amorphous indium-gallium oxide (1:5 In:Ga), O atom (bonded to 3 Ga at 1.85 to 1.89 Å) (the higher in coupling of 2 such), non-defective cell, melt-quench realization 4 | r2SCAN meta-GGA (remark: such values missed their lab check; a learned potential made the glass) | ¹⁷O QCC (C_Q) 6.67 MHz | quadrupolar asymmetry parameter η_Q 0.22
molybdenum phosphide in P-6m2, titanium diffusion via vacancies, Mo sublattice, paired with V_Mo, rich limits at the elemental references or the onset of spontaneous vacancy formation, other compounds not considered | RPBE on r²SCAN geometries (remark: the same calculation in r2SCAN missed its lab check; a structure wasn't relaxed in its final electronic state; a saddle isn't fully relaxed; diffusion in real samples may be far faster) | activation energy of diffusion with equilibrium vacancies, Mo-rich 5.90 eV | activation energy of diffusion with equilibrium vacancies, P-rich 4.64 eV
PH2 surface species on tetragonal MoSi2(110) with Mo and Si in the outermost layer | optB88-vdW//rev-vdW-DF2 (remark: the same calculation in rev-vdW-DF2 missed its lab check) | ΔE_form (ref. PH3(g) and H2(g)) -1.14 eV
carbon in Fd-3m, pair made of a substitutional boron dopant and a substitutional germanium dopant, charge 0, C3v symmetry, atom: the defect's B, with 3 C and 1 Ge as neighbours | HSE06 at r²SCAN's lattice | largest wavenumber from the one-atom partial Hessian (rest of the lattice frozen) 1035 cm⁻¹
isolated slab with 6 metal-atom layers built from bulk P42/nmc HfO2 in the (101) orientation, indexed on a 3.6 × 3.6 × 5.2 Å cell, with 2 H2O taken up on each face, doped with 2 Gd for Hf and 1 O vacancy per 45 Å² cell, dopants in the second cation layer at the face with the lower vacuum level before doping | r²SCAN+rVV10 (remark: not checked against measurements; sensitive to the arrangement of H) | layer-resolved mean bond-vector change on doping, cation layer 1 from the higher-E_vac face of the pristine film 0.02 Å | layer-resolved mean bond-vector change on doping, cation layer 2 from the higher-E_vac face of the pristine film 0.04 Å | layer-resolved mean bond-vector change on doping, cation layer 3 from the higher-E_vac face of the pristine film 0.05 Å | layer-resolved mean bond-vector change on doping, cation layer 4 from the higher-E_vac face of the pristine film 0.14 Å | layer-resolved mean bond-vector change on doping, cation layer 5 from the higher-E_vac face of the pristine film 0.48 Å | layer-resolved mean bond-vector change on doping, cation layer 6 from the higher-E_vac face of the pristine film 0.52 Å
polar orthorhombic (Pca21) ZrO2 with Si on 3.12% of the cation sites and Ce on 3.12% of the cation sites, stress-free, one quasi-random Zr30SiCeO64 cell, uniform polarization reversal with the polar and spacer layers swapping roles | DFT (PBEsol) (remark: not checked against measurements) | energy barrier to polarisation reversal, ΔE_b 20.6 meV per formula unit | energy difference between the reversed and initial states at fixed dopant positions 1.4 meV per formula unit | P_sp (half the switching charge along c) 47.4 μC cm⁻²
amorphous indium-zinc oxide (2:1 In:Zn), In atom (neighbours O at 2.11, 2.20, 2.20 and 2.23 Å; H at 1.80 Å; nearest metal In at 3.14 Å; 1.8 Å from the defect) at an O vacancy holding one H (charge +1; as H on metal; the missing O was bonded to 3 In and 1 Zn; nearest metals In at 2.3 Å, In at 2.4 Å, In at 2.4 Å, Zn at 2.7 Å and In at 2.9 Å) | HSE06 ΔSCF on r²SCAN geometries (remark: not checked against measurements; a learned potential made the glass; the structure isn't a minimum in HSE06; includes a lasting rearrangement of the glass; without the cell's charged background, about 0.2 eV higher per unit of positive charge) | In 3d core-level binding energy shift relative to the In average in the defect-free film 0.13 eV
Sc,W-codoped polar orthorhombic Hf0.5Zr0.5O2 (Pca2₁) with 12.5% Sc and 6.25% W on the cation sites, zero stress, single Hf13Zr13Sc4W2O64 SQS, homogeneous polarization switching via Pbcm, O ions crossing the cation planes | DFT-LDA (remark: the same calculation in r2SCAN+rVV10 missed its lab check; real films switch at far lower fields) | intrinsic switching field from the maximum slope of the energy path, forward 17.9 MV/cm | intrinsic switching field from the maximum slope of the energy path, backward 18.7 MV/cm
gaseous Ti(C11H21Si2)2(NH2) (C11H21Si2 has SMILES C[Si](C)(C)c1cc[c-]([Si](C)(C)C)c1), from the crystal, s.g. P21/c, 4 f.u./primitive cell | r²SCAN on an unrelaxed geometry taken from a crystal | S = 3/2 − S = 1/2 energy difference 338 kJ/mol
post-reactive complex in the gas-phase reaction of AlCl3 with HBr to give AlBrCl2 and HCl, 2S+1 = 1 | ωB97X-D3(BJ) | hydrogen–chlorine distance for the bond that the reaction forms 1.29 Å | bond order (Mayer) of the H–Cl bond formed on going from reactants to products 0.93
amorphous gallium-zinc oxide (1:1 Ga:Zn), Zn atom (bonded to 4 O; 2.22 Å from the defect) at interstitial H (charge +1; as a hydroxyl; nearest metals Zn at 2.2 Å, Ga at 2.3 Å, Zn at 2.4 Å, Zn at 2.6 Å and Ga at 2.6 Å) | r2SCAN meta-GGA (remark: not checked against measurements; a learned potential made the glass; without the cell's charged background, about 0.2 eV higher per unit of positive charge; with the core hole its sign may differ) | Zn 1s binding energy shift without final-state effects, relative to the Zn average in the defect-free film -0.16 eV | initial-state Zn 1s core-level shift (CLS) from the same atom's binding energy in the pristine structure 0.18 eV
zinc-blende SiGe in F-43m, Au on Si's site, an ordered alloy, charge +1, spin 1, about C1 symmetry, nucleus: Au with 4 Ge at 2.49 to 2.53 Å, part of the defect and with the most spin | r²SCAN on HSE06 geometries (remark: the ground state is unsure) | spin-up minus spin-down electron count in the atom's Voronoi cell 0.305 electrons
amorphous Ga2O3, O atom (bonded to 3 Ga; 2.28 Å from the defect) at interstitial H (charge -1; as a hydroxyl; nearest metals Ga at 2.3 Å, Ga at 2.3 Å, Ga at 2.4 Å, Ga at 2.5 Å and Ga at 2.9 Å) | r2SCAN meta-GGA (remark: such values missed their lab check; a learned potential made the glass; metals trap two of the electrons; includes a lasting rearrangement of the glass) | ¹⁷O QCC (C_Q) 6.42 MHz | quadrupolar asymmetry parameter η_Q 0.13
hexagonal lanthanum oxide, antimony substitutional on lanthanum, total magnetic moment 1 μB for q = -1 and 0 μB for q = -2, metastable configuration at q = -1 | HISS (remark: one charge is never the lowest (negative U); the host also self-traps holes; such barriers missed their lab check, and real ones can be far lower) | hole capture barrier from Marcus theory (initial charge state -2) 1.62 eV
amorphous HfO2 surface at a coverage of 6.7 OH per nm², C atom (in C12H33HfN4; bonded to 2 H, N and C; C-N 1.45 Å, C-C 1.52 Å; one of 3 alike) of reacted Hf(NEtMe)4 (turned into C12H33HfN4 (with H from the slab, on O)), adsorbate coverage of 0.42 per nm² | HSE06 ΔSCF on r²SCAN+rVV10 geometries (remark: its lab check passed, but had no case like this; one small patch, and a learned potential made the glass; other products may be lower) | C 1s binding energy (referenced to the vacuum level of the adsorbate-free surface, calibrated to one measured line) 289.95 eV
the reaction CCHCHCC* → CCHCHC* + C* on Al/Ru-terminated RuAl(110) | rev-vdW-DF2 (remark: this method missed its lab check) | forward activation barrier from the adsorbed reactant 1.22 eV
silicon-I, pair made of a substitutional gold dopant and a manganese interstitial defect, S = 3/2 center, net charge +1, symmetry ~C3v | DD-PBE0 on HSE06 geometries (remark: may be spin-contaminated; sensitive to the k-mesh) | total spin-up minus spin-down population of the Au atoms -0.19 electrons | total spin-up minus spin-down population of the Mn atoms 3.63 electrons | total spin-up minus spin-down population of the Si atoms -0.43 electrons
Ta2AlC in P63/mmc, Re on Al's site | optB86b-vdW on r²SCAN geometries (remark: not checked against measurements) | heat of solution of rhenium (references: bulk Re and bulk Al) 1.27 eV
aqueous [Fe(C5H11NO2S)(OH)(H2O)4]²⁺, octahedral, sextet, ligand bound by 1 carboxyl O, protonated at amine N; ligand, in any protonation state: L-methioninate | B3LYP-D4/C-PCM with no outer waters | highest harmonic vibrational frequency 3812 cm⁻¹
a single Cu adatom on one layer of pseudomorphic Co on Rh(111) | r²SCAN+rVV10 (remark: not checked against measurements; the search for paths was incomplete; a lower site may have been missed; the added element's arrangement is assumed) | adatom migration barrier for hopping in the most favourable direction 0.022 eV
intermediate in the gas-phase formation of WHBr4 and Al(CH3)2Br from WBr5 and AlH(CH3)2 via ligand exchange, doublet, with both the old and the new bonds, off the path | PBE0-D3(BJ)//ωB97X-D3(BJ) (ωB97X-V for some structures) (remark: not checked against measurements; strong spin-orbit coupling is left out) | ΔH(298 K) relative to separated reactants -161.7 kJ/mol
freestanding (001)-oriented ZrO2 thin film 5 cation layers thick, cut from the ferroelectric orthorhombic Pca2_1 phase, c as the polar axis, unpassivated, surface polarity assigned as cleaved | LDA on r²SCAN+rVV10 geometries (remark: not checked against measurements; the film left that phase as it relaxed, and what it became depends on the search) | slab energy in excess of the bulk crystal divided by the total area of both surfaces 1.833 J m⁻² | vacuum level step across the film (positive-polarization side minus negative-polarization side) -0.04 eV
an O vacancy near the interface of HfO2 on Si(001), 1.1 Å into the amorphous HfO2 from interface 1, the upper (001) face of Si against HfO2, total charge 0, reaction: the O vacancy + H2 → 2 H on its cations | RPBE (remark: one path at one site in one model; the bonds that change differ from those named; the reactants have a lower arrangement; not checked against measurements) | E_IS − E(site⁰) − E(H2, gas) 0.76 eV
tantalum hemicarbide in P-3m1, beryllium diffusion via vacancies, substitutional on the Ta site, paired with V_Ta | PBEsol on r²SCAN geometries (remark: not checked against measurements; activation energies built on it missed their lab check) | in-plane migration barrier, (001) plane 3.38 eV | upper limit on the migration energy for diffusion in all three dimensions 5.10 eV | peak energy of the highest impurity–vacancy exchange step, measured from the most strongly bound impurity–vacancy pair 1.54 eV
HCHO(ads) → CH2(ads) + O(ads) on Mo(110) at a Br precoverage of 6.2 nm⁻², 1.12 nm² surface supercell | harmonic transition-state theory on optB88-vdW//rev-vdW-DF2 (remark: the same calculation in rev-vdW-DF2 missed its lab check on clean surfaces' barriers; any barrier to entering the layer is left out) | log10 of the reactive uptake coefficient at 300 °C, excluding site blocking by the layer 0.0
adjacent substitutional cobalt (on the tungsten site) and oxygen (on the selenium site) in free-standing monolayer 2H-WSe2 | dielectric-dependent range-separated hybrid r²SCAN | most stable charge state for E_F at midgap 0.00 e | most positive stable charge state 1 e | most negative stable charge state -2 e
product complex of the gas-phase ligand exchange MoO2(acac)2 + BCl3 → MoO2(acac)Cl + BCl2OC(CH3)(CHC(CH3)(O)), singlet; acac: acetylacetonate | ωB97X-D3(BJ) | interatomic distance R(Mo-O) for the bond cleaved during the reaction 4.31 Å | Mo–O Mayer BO (bond cleaved in the reaction) 0.00 | interatomic distance R(B-Cl) for the bond cleaved during the reaction 5.91 Å | B–Cl Mayer BO (bond cleaved in the reaction) 0.00 | molybdenum–chlorine distance for the bond that the reaction forms 2.31 Å | bond order (Mayer) of the Mo–Cl bond formed on going from reactants to products 0.97
protolytic elimination of HCl from MoO2(NH2)Cl + NH3 to form MoO2(NH2)2 in the gas phase | PBE0-D3(BJ)//ωB97X-D3(BJ) (remark: the same calculation in ωB97M-V missed its lab check on activation energies; the saddle lies below the separated products) | 298 K activation enthalpy for the singlet channel measured from the separated-reactant asymptote 45.9 kJ/mol
amorphous SiO2 with 2.1 OSiMe3 and 2.1 OH per nm², intact adsorbed HfBr4, coverage 0.69 per nm² | r²SCAN on r²SCAN+rVV10 geometries (remark: one small patch, and a learned potential made the glass; the surface is metastable, as it has a lower form) | adsorbate-induced vacuum level shift relative to the adsorbate-free surface 0.75 eV
Ge,Sn-codoped polar orthorhombic ZrO2 (Pca2₁) with 3.12% Ge and 3.12% Sn on the cation sites, unstressed, one Zr30GeSnO64 special quasi-random structure, single-domain, long axis labelled 1, positive 3 along the polarization relative to the fluorite parent phase | r²SCAN+rVV10 (remark: not checked against measurements) | elastic modulus C44 83 GPa | elastic modulus C55 74 GPa | elastic modulus C66 113 GPa
hydroxylated rutile SnO2(110), with 4.7 terminal OH and 4.7 bridging OH per nm², reaction O-InEt2* + H2O → O-InEt(OH)* + C2H6 (co-reactant's ligand exchange; following O-H* + InEt3 → O-InEt2* + C2H6; the grafted In is bonded to one O and one OH of the surface), 1.29 nm² cell | transition-state theory on r²SCAN+rVV10 (remark: this method missed its lab check on barriers; a higher saddle may lie on the way; sensitive to the slab's thickness) | log10 of the surface reaction rate constant in s⁻¹, starting from the adsorbed state, at 300 °C 6.1 | log10 of the surface reaction rate constant in s⁻¹, starting from the adsorbed state, at 400 °C 7.1
clean Pt(111), ordered monolayer of the carboxylic acid C9H18O2 (R-COOH → RCOO* + ½ H2, R = octyl), surface density 5 molecules per nm², 1 in each cell | BEEF-vdW on rev-vdW-DF2 geometries (remark: not checked against measurements) | ΔE_rxn per molecule (vs uncoated surface + gas, negative if favourable) -0.33 eV | bare-surface work function Φ_0 5.92 eV